With r2SCAN on r2SCAN+rVV10 geometries, we obtain for a freestanding (001)-oriented antipolar Pbca HfO2 thin film with a thickness of 6 cation layers (planes indexed in a 10.0 Å × 5.2 Å × 5.0 Å cell, no surface passivation, 2 substitutional Al (Hf site, 2nd cation layer) and 1 vacant O site per 52 Å² cell) (remark: not checked against measurements; includes a move of the O vacancy to the surface) a dopant solution energy with corundum Al2O3 and monoclinic HfO2 as reservoirs of 0.410 eV per Al and a change in the vacuum level difference across the slab relative to the undoped slab (surface closer to the dopants minus surface farther away) of 1.09 eV.

With ωB97M-V//r2SCAN+rVV10, we obtain for the reaction In(CH3)3(g) → In(CH3)2* + CH3* (dissociative adsorption) at two atoms of one trimer (bare As and bare As) on bare InAs(111)B-(2×2) (1.92 nm² surface cell) (remark: r2SCAN+rVV10 missed its lab check on barriers; other bonds change too) an activation energy for the back reaction of 1.16 eV.

With HSE06, we obtain for nitrogen incorporated on the oxygen sublattice complexed with germanium incorporated on the gallium sublattice in β-Ga2O3 (most stable geometry for each charge state) (remark: the supercell may bias an open shell's anisotropy; not checked against measurements) a lowest eigenvalue of the elastic dipole tensor in charge state +1, with the Fermi level at the VBM (positive for lattice expansion) of -1.9 eV, a middle principal elastic dipole moment at charge +1, Fermi level at VBM (sign convention: positive expands the crystal) of 1.9 eV and a maximum principal elastic dipole, charge +1, EF − E_VBM = 0 (positive for expansion) of 2.8 eV.

Calculations on a Zn atom (bonded to 5 O; 3.98 Å from the defect) at an O vacancy (charge +2; the missing O was bonded to 2 In and 2 Zn; nearest metals Zn at 2.2 Å, Zn at 2.2 Å, Ga at 2.7 Å, In at 2.8 Å and In at 2.9 Å) in amorphous 1:1:4 indium-gallium-zinc oxide with r2SCAN (remark: not checked against measurements; a learned potential made the glass; without the cell's charged background, about 0.2 eV higher per unit of positive charge; with the core hole its sign may differ) yield an initial-state Zn 1s binding energy relative to the average for zinc in the defect-free film of -0.13 eV and a defect-induced initial-state shift in the Zn 1s binding energy of the same atom of 0.44 eV.

With collision-limit rate theory on ωB97M-V//ωB97X-D3(BJ), we obtain for the gas-phase ligand exchange Hf(CH3)2I2 + Al(CH3)3 → Hf(CH3)3I + Al(CH3)2I (remark: not checked against measurements; no saddle was found, and the real rate may be far lower) an upper bound on log10(reaction probability per collision) at 100 °C (high-pressure limit) of -3.2, an upper bound on log10(reaction probability per collision) at 200 °C (high-pressure limit) of -2.3, an upper bound on log10(reaction probability per collision) at 300 °C (high-pressure limit) of -1.8 and an upper bound on log10(reaction probability per collision) at 400 °C (high-pressure limit) of -1.4.

With r2SCAN with HSE06 band edges, we obtain for gold incorporated on the indium sublattice in ordered In0.125Al0.875N (Cm, no. 8) (ordered alloy, chemical potentials vs. elemental references: -0.94 eV (Au), 0 eV (In)) (remark: not checked against measurements) a defect formation energy at the valence band maximum (q = +2) of 4.22 eV, a defect formation energy at the valence band maximum (q = +1) of 4.43 eV, a defect formation energy at the valence band maximum (q = 0) of 5.88 eV, a defect formation energy at the valence band maximum (q = -1) of 8.09 eV, a defect formation energy at the valence band maximum (q = -2) of 10.95 eV and an energy of defect formation with the Fermi level at the gap centre of 5.83 eV.

With DD-PBE0 on r2SCAN+rVV10 geometries, we obtain for perovskite SrZrO3 with 1 Y for Zr and 1 Ta for Zr in 8 formula units (lowest arrangement found, stress-free, space group P-1) (remark: not checked against measurements) a computed electronic band gap of 5.19 eV.

Calculations on ZrO2 in the tetragonal P42/nmc structure with Al replacing 12.5% of the cations, charge-balanced by vacancies on 3.12% of the O sites (epitaxial constraint: polar phase (001), biaxial strain -2%, orientation of lowest energy for this phase, 1 SQS, Zr28Al4O62) with PBEsol (remark: the same calculation in r2SCAN+rVV10 missed its lab check; the tetragonal cell is distorted, and is tetragonal only on average) yield an average clamped static dielectric constant of 27.3, a clamped out-of-plane static dielectric constant with the c axis lying in the film plane of 30.4, a smallest principal value of εr^S (static) of 24.2, an intermediate principal static dielectric constant at constant strain of 27.1 and a largest principal static εr at constant strain of 30.5.

With harmonic transition-state theory on optB88-vdW//rev-vdW-DF2, we obtain for the reaction Ru(cymene)(tmm)* → Ru(cyclo[C(CH(CH3)2)CHCHC(CH2)CHCH])(tmm)* + H* on Ru(0001) (cymene: p-cymene, tmm: trimethylenemethane) (remark: the same calculation in rev-vdW-DF2 missed its lab check on barriers; an adsorbate's ring lies on the surface, and has nearly left its metal) a lg(k_rev/s⁻¹) at 300 °C, site-normalised, unit coverages of -16.7.

Calculations on the band of the skeletal bend at CH bonded to two C and two Mo (mixed with the skeletal bend at C bonded to two C, Mo and N; the higher in wavenumber of 2 such; one mode per cell) at the reacting site after the step aniline → NHPh* + H* (aniline dissociates at a bond to H) on bare Mo(110) (1.1 nm² cell) with rev-vdW-DF2 (remark: not checked against measurements; the product may have lower forms) yield an IR intensity per cell from the dynamic dipole normal to the surface of 0.8 km/mol.

With r2SCAN, we obtain for N_O with added H near the a-Al2O3/a-In3GaZn2O8 interface (in the amorphous In3GaZn2O8, 6.9 Å away from interface 1) (remark: one site in one model; one charge is only metastable; the glass itself may hold the carrier; includes a wider rearrangement of the stack; an unsure charge correction; its depth differs with its charge; the same calculation in HSE06 missed its lab check) a thermodynamic charge-state transition energy (+5/+4) measured from the valence band top of amorphous In3GaZn2O8 of 1.28 eV.

Calculations on the reaction P(SiH3)3(g) + Cl* → P(SiH3)2* + SiH3Cl(g) (exchange with a surface group; the two bonds swap partners) at a surface Sn atom next to Ge on Cl-passivated Ge(001)-(2×1) (2.56 nm² surface cell) with ωB97M-V//r2SCAN+rVV10 with a CCSD(T) cluster correction (remark: not checked against measurements) yield an activation energy from the adsorbed state of 0.73 eV, a ΔE‡ measured from the infinitely separated reactants of 0.06 eV, an Eb,rev referenced to the adsorbed products of 0.98 eV and an energetic span δE, max(Ej − Ei) with state j after state i, desorption included of 0.73 eV.

Calculations on an ordered monolayer of the thiol C12H10S (R-SH → RS* + ½ H2, R = biphenyl-4-yl) on bare Ni(111) (3.21 molecules per nm², 1 per cell) with optB88-vdW on rev-vdW-DF2 geometries (remark: not checked against measurements; noisy by about 0.05 eV) yield a work function of the surface without the monolayer of 5.39 eV.

With r2SCAN with semicore states, we obtain for an O atom (bonded to 4 Zn at 1.85 to 2.07 Å) in amorphous Ga-Zn oxide (Ga:Zn = 1:5) (defect-free, quenched sample 6) (remark: such values missed their lab check; a learned potential made the glass) an electric quadrupole coupling constant C_Q of the O-17 nucleus of 2.39 MHz.

With LC-ωPBE-D3(BJ)/SMD//B3LYP-D4, we obtain for the aqueous cleavage of the Si-O bond of Si(OH)2-O in the ring Si(OH)2O(SiH2O)3 (a cluster model of SiO2) by H3PO4 with H3O⁺ (3 further explicit waters, etchant at 1 mol/L, its parts already together, associative path) (remark: this method missed its lab check; the change with temperature is unreliable) a base-10 logarithm of the per-bond Eyring rate in s⁻¹ at 80 °C and a pre-associated etchant concentration of 1 mol L⁻¹ of 1.6 and a base-10 logarithm of the per-bond Eyring rate in s⁻¹ at 160 °C and a pre-associated etchant concentration of 1 mol L⁻¹ of 1.5.

With rev-vdW-DF2, we obtain for Si3H8* → SiH3SiH2SiH2* + H* on F-precovered, Si-terminated tetragonal MoSi2(112) (14.5 F/nm²) (surface cell area 1.24 nm²) (remark: this method missed its lab check on clean surfaces' barriers; the layer has a lower arrangement that the search missed; the barrier may be far too high, as the path may not begin at the reactant's lowest pose; the surface itself rearranges; counts from the reactant's rearranged layer; the top may be too high, as its layer is in a higher form than the reactant's; may include a further rebuilding of the surface) an apparent activation barrier, referenced to the gas-phase reactant of 1.07 eV and a transition-state energy relative to that on the clean surface, both referenced to the gas phase of 1.31 eV.